Y6RhZn5 (Cmmm) by r²SCAN -> ħω_p (intraband, unscreened) 3.33 eV, minimum unscreened plasma energy over polarizations 2.93 eV, ħω of the lowest plasmon 12.65 eV, total solar absorptance of an opaque surface 45 %, luminous transmittance T_lum for a 10 nm thin film 33 %, hyperbolic bandwidth 0.00 eV
Y2Rh6SiB (Fm-3m) by r²SCAN -> ħω_p (intraband, unscreened) 2.78 eV, ħω of the lowest plasmon 12.94 eV, total solar absorptance of an opaque surface 45 %, luminous transmittance T_lum for a 10 nm thin film 15 %, average interband dielectric loss factor ε″ over the 800–2500 nm band 17